Al2GeO5 [Cmcm] was studied in r2SCAN+D3(BJ), where its static relative permittivity equals 11.4.
antiperovskite Li3TeH was studied in r2SCAN, where its static relative permittivity equals 18.1.